Computed values

## non-crystalline SiO2 carrying 4.1 OH per nm² of surface, C atom (in C12H28HfO4; bonded to H, O and 2 C; C-O 1.48 Å, C-C 1.51 Å) of reacted Hf(OiPr)4 (split into C9H21HfO3 (on O) and C3H7O (on Si)), surface coverage 0.34 nm⁻²
r2SCAN ΔSCF on r2SCAN+rVV10 geometries results
remark: its lab check passed, but had no case like this; one small patch, and a learned potential made the glass; the surface is metastable, as it has a lower form; other products may be lower
core-level C 1s binding energy (from the vacuum level of the adsorbate-free surface, calibrated to one measured line): 292.14 eV

## baddeleyite-type hafnium oxide, (Ca_Hf + Nb_Hf) complex, charge -2, spin 1/2, about C1 symmetry, nucleus: Ca with 7 O at 2.21 to 2.41 Å, part of the defect, 3.26 Å from the atom with the most spin
DD-PBE0 on HSE06 geometries results
quadrupole coupling eQVzz/h of ⁴³Ca: -1.52 MHz
net spin on the atom (in its Voronoi cell): 0.000 electrons